Computed values

Q: What does DD-PBE0 on HSE06 geometries give for the S_{C}–V_{Si} pair in 4H-SiC (4H polytype, charge -1, spin 1/2, on the hexagonal site of C and the quasi-cubic site of Si, about C1 symmetry, nucleus: Si with 4 C at 1.84 to 1.91 Å, 1.84 Å from the atom with the most spin)?
A: The net spin on the atom (in its Voronoi cell) is 0.006 electrons.

Q: What does PBEsol on HSE06 geometries give for the Sn_{Ge}–V_{Si} pair in zinc-blende SiGe (an ordered alloy, charge -1, spin 1/2, about Cs symmetry, nucleus: Ge with 3 Si at 2.40 to 2.46 Å and 1 Sn at 2.94 Å, 3.75 Å from the atom with the most spin) (remark: sensitive to the k-mesh)?
A: The net spin on the atom (in its Voronoi cell) is -0.003 electrons.

Task: estimate the DD-PBE0 on HSE06 geometries result for the Hf_{Si}–Sn_{Si} pair in α-quartz SiO2 in P3_221, no. 154 (charge +1, spin 1/2, about C1 symmetry, nucleus: Si with 4 O at 1.61 to 1.62 Å, 4.74 Å from the atom with the most spin).
Answer: net spin on the atom (in its Voronoi cell) 0.000 electrons

Task: estimate the DD-PBE0 on HSE06 geometries result for the Ga_{Si}–Mn_{i} pair in diamond cubic Si (charge +1, spin 5/2, about C3v symmetry, nucleus: Si with 4 Si at 2.35 to 2.36 Å, 4.48 Å from the atom with the most spin, mean of 6 alike).
Answer: net spin on the atom (in its Voronoi cell) 0.010 electrons